[r2SCAN+D3(BJ)-ATM] Ba-Ga-Al compound BaGaAl (P6̄m2), (112̄0)-oriented surface, 8.9 Å film: work function = 3.0 eV
[HSE06] GaP (gallium phosphide) (R3̄m), (0001)-oriented surface, 12.7 Å film (remark: doubtful: the k-mesh, or the interpolation on it, may be too coarse): calculated electronic band gap = 0.0 eV; vs lab value: bulk GaP (cubic, F-43m): band gap 2.26 eV (300 K)
[LDA] V15Co (Cmmm), neutral V vacancy (site 2 of 7), 32-atom cell: DOS within ~0.4 eV of EF = 1.494 states/eV per atom
[r²SCAN] cesium rubidium silver sulfide CsRbAg₆S₄ (C2/m): bulk elastic modulus = 13 GPa
[HSE06] Ca2IrPt3Al4 (C222), Si substituting for Al (site 1 of 3), 1 in 12: DOS within ~0.4 eV of EF = 0.324 states/eV per atom
[PET-OMat-S (machine-learned potential)] barium cobalt germanide BaCoGe (P4/nmm), (100)-oriented surface, 14.0 Å film: specific surface energy = 0.5 J m-2
[HSE06] Ir₄As₄Te₃Se (R3): crystallographic density Dx = 11.12 g/cm3, average nearest-neighbor distance = 2.506 Å, cell parameter a = 8.617 Å, unit-cell parameter c = 10.66 Å, mean nearest-neighbour (NN) distance of tellurium for a coordination number of 4 = 2.598 Å, mean nearest-neighbour (NN) distance of selenium for a coordination number of 4 = 2.555 Å
[vdW-DF] magnesium copper arsenide MgCuAs (P6₃mc), (101̄0)-oriented surface, 14.2 Å film: calculated electronic band gap = 0.0 eV